According to r²SCAN+rVV10, Tl3Mg2SbTe6 (space group C2/m) has a tellurium 5s occupation number per atom of 1.8, an occupied Te 5s band centre relative to E_F of -10.82 eV, a tellurium 5p occupation number per atom of 4.6 and an occupied Te 5p band centre relative to E_F of -2.20 eV.